Formula; Symmetry; System; experiment; Functional; Remark; Work function [eV]
(010)-oriented ordered In₀.₅Ga₀.₅Sb surface; No. 8; 14.1 Å thick film; -; PBEsol; -; 4.29
(112̄0)-oriented PtTe surface; No. 166; 5.9 Å thick film; -; vdW-DF-C09; -; 4.62
(110)-oriented RuCoSi₂ surface; No. 123; 8.1 Å thick film; -; PBEsol; -; 4.79
(100)-oriented rutile WO₂ surface; No. 136; 7.4 Å thick film; WO2 (P21/c): work function = 4.95 eV; LDA; -; 6.32
Pd2GeSi; Pmma; (100) surface, 4.9 Å film; -; PBEsol; -; 4.77
TiSi; Cmmm; (010) surface, 4.2 Å film; -; PBE; -; 3.66
InSbTe3; R3m; sheet, 2 layers; -; PBE+D3(BJ); doubtful; 4.48
(110)-oriented Heusler Ni₂MnSn surface; No. 225; 4.2 Å thick film; -; PBE; -; 4.13
(100)-oriented TiTaGe₂Si₂ surface; No. 5; 8.5 Å thick film; -; PBEsol; -; 4.33
(100)-oriented ordered NiGe₀.₅Si₀.₅ surface; No. 4; 13.7 Å thick film; -; PBEsol; -; 4.65
(001)-oriented CoCu₃ surface; No. 63; 7.0 Å thick film; -; r2SCAN; -; 4.53
(111)-oriented pyrite-type MgTe₂ surface; No. 205; 8.2 Å thick film; -; PBE+D3(BJ); -; 4.86
(110)-oriented FeSi-type PtAl surface; -; 3.4 Å thick film; -; PBEsol; -; 4.59
LiAg; -; (110) film, about 13 Å thick; -; PBE; -; 3.47
(112̄0)-oriented BeGeAs₂ surface; No. 160; 5.7 Å thick film; -; PBE+D3(BJ); -; 5.31
(100)-oriented D0a NbNi₃ surface; -; 8.4 Å thick film; -; LDA; -; 4.65